Simulation summary

## amorphous InGaZnO4 of low density (5.53 g/cm³), O atom (bonded to 2 Ga and 1 Zn; 2.57 Å from the defect) at an O vacancy holding two H (charge 0; as two H on metals; the missing O was bonded to 1 In, 1 Ga and 1 Zn; nearest metals Zn at 2.6 Å, In at 2.6 Å, Ga at 2.7 Å, Zn at 2.9 Å and Zn at 3.2 Å)
r2SCAN meta-GGA results
remark: such values missed their lab check; a learned potential made the glass
quadrupole coupling C_Q of ¹⁷O: 5.38 MHz
field-gradient asymmetry η: 0.17